Compound; System; Method; Remark; Au 4f core-level shift with respect to Au_Si in the -1 charge state [eV]
silicon-I; Au_Si-Na_i, charge -2, atom: Au with 4 Si at 2.31 to 2.44 Å and 1 Na at 2.55 Å, part of the defect; PBEsol ΔSCF on r2SCAN geometries; "such values missed their lab check, which had only other elements; the reference defect: the ground state's spin is unsure; one k-point can split like atoms by about 0.3 eV; the frozen core may make Au's shifts too large; less sure, as charge may have moved towards the hole"; -0.90